Formula & Symmetry & Case & Functional & Remark & Result \\
\hline
scandium iridium oxide (Sc$_{3}$IrO$_{6}$) & R$\bar{3}$, no. 148 & - & PBEsol & doubtful & harmonic average of the effective mass of holes over crystal directions 2.321 m₀ \\
vanadium fluoride (VF$_{3}$) & Pm$\bar{3}$m, no. 221 & moments alternating up-down-up-down & LDA & - & electronic density of states near the Fermi level (within about 0.4 eV) 0.722 states/eV per atom; maximum atom-resolved spin moment 1.367 μB; E − E(FM start) 19.46 meV per V atom \\
α-Ta$_{2}$C & - & applied [1$\bar{1}$00]–[0001] shear of +2.25% & r²SCAN & - & mean NN distance 2.187 Å; shortest Ta–neighbor distance in the first coordination shell 2.187 Å; longest Ta–neighbour distance in the first coordination sphere 2.200 Å \\
Zn$_{2}$Sb$_{2}$O$_{7}$ & C2/m, no. 12 & uniaxial [001] strain of +1.2% & AK13 & - & average electron effective mass 0.38 m₀ \\
Ba-Ca-Pb compound BaCaPb & Pnma, no. 62 & at 4 gigapascals & PBEsol & - & mean atomic volume 33.6 Å³ per atom \\
yttrium zirconium sulfide (Y$_{2}$Zr$_{2}$S$_{7}$) & C2/m, no. 12 & - & r²SCAN & doubtful & average electron effective mass 1.20 m₀ \\
tantalum carbide (TaC$_{2}$) & P6/mmm, no. 191 & - & PBEsol & - & electronic density of states near the Fermi level (within about 0.2 eV) 0.449 states/eV per atom; mean Fermi velocity ⟨v$_{F}$⟩ 7.894 10⁵ m/s \\
niobium vanadium oxide (NbVO$_{5}$) & P4/nmm, no. 129 & uniaxial [001] strain of +2% & PBEsol & doubtful & average electron effective mass 0.93 m₀ \\
GeH$_{3}$BCl$_{5}$NSi & P2$_{1}$/m, no. 11 & at 2 gigapascals & HSE06+D3 & - & a 7.231 Å; unit cell dimension b 6.638 Å; cell parameter along the c axis 8.938 Å; mass density 2.369 g/cm³; mean NN distance 1.677 Å; shortest Si–neighbor distance in the first coordination shell 1.703 Å \\
neptunium chloride (NpCl$_{3}$) & P6$_{3}$/m, no. 176 & +1.5% strain along the [0001] axis, no transverse cell relaxation & PBEsol & - & net magnetization 1.00 μB/atom \\
Ga7AlSe5S3 & P3m1 & +0.75% biaxial strain in the (0001) plane & r2SCAN+D3(BJ) & - & elastic strain energy 0.948 meV per atom; mean in-plane stress σ$_{∥}$ (positive = tensile) 1.020 GPa \\
cesium sodium ytterbium chloride (Cs$_{2}$NaYbCl$_{6}$) & Fm$\bar{3}$m, no. 225 & (001) biaxial strain, ε = +2.4% & HSE06 & doubtful: two programs disagree under PBEsol & elastic strain energy 3.575 meV per atom \\
hafnium sulfide (HfS$_{2}$) & P$\bar{3}$m1, no. 164 & in the unit cell of HfSe$_{2}$ & optB88-vdW & - & average electron effective mass 0.78 m₀ \\
iron copper aluminum carbide (Fe$_{2}$CuAlC) & P4/mmm, no. 123 & - & r²SCAN & doubtful & softest optical mode frequency at q = 0 (negative if unstable) 113.5 cm-1 \\
CuAgAl$_{2}$S$_{3}$Te & Pm, no. 6 & - & HSE06 & - & mass density 4.123 g/cm³; mean NN distance 2.325 Å; a 6.756 Å; unit cell dimension b 7.852 Å; cell parameter along the c axis 7.183 Å; lattice angle β of the conventional cell 108.3 deg \\
Ge$_{2}$ZnO$_{2}$Cl$_{2}$ & C2/m, no. 12 & - & mBJ & - & harmonic average of the effective mass of holes over crystal directions 1.711 m₀ \\
hafnium tantalum tungsten silicide (HfTaW$_{2}$Si$_{4}$) & Pmmm, no. 47 & - & r²SCAN & - & E$_{form}$ -0.04 eV/atom \\
zirconium silicide (Zr$_{2}$Si) & I4/mcm, no. 140 & uniaxial [001] strain of -0.75% & MACE-MPA-0 (machine-learned potential) & - & elastic strain energy 0.543 meV per atom; axial stress under uniaxial loading (tensile positive) -1.199 GPa \\
Ag5Mg3 & C2/m & - & r²SCAN & - & ⟨d$_{NN}$⟩ (Mg site, 12-fold coordination) 2.936 Å \\
cesium gold hydride (Cs$_{2}$AuH$_{5}$) & I4mm, no. 107 & - & optB88-vdW & - & average electron effective mass 0.72 m₀ \\
scandium sulfide (Sc$_{4}$S$_{3}$) & Cmmm, no. 65 & (001) biaxial strain, ε = -1.5% & r²SCAN & - & longest S–neighbour distance in the first coordination sphere 2.567 Å; perpendicular strain ε$_{⊥}$ along the (001) normal 1.134 % \\
platinum palladium nickel silicide (PtPd$_{3}$Ni$_{2}$Si$_{3}$) & Amm2, no. 38 & (001) biaxial strain, ε = -0.75% & r²SCAN & - & electronic density of states near the Fermi level (within about 0.2 eV) 0.221 states/eV per atom; elastic strain energy 1.047 meV per atom; mean in-plane stress σ$_{∥}$ (positive = tensile) -1.791 GPa \\
Ir2PtNi & Cmcm & - & HSE06 & - & electronic density of states near the Fermi level (within about 0.2 eV) 0.799 states/eV per atom \\
calcium tin sulfide (CaSn$_{2}$S$_{3}$) & I4/mmm, no. 139 & - & PET-OMAD-S (machine-learned potential) & - & E$_{form}$ -1.04 eV/atom \\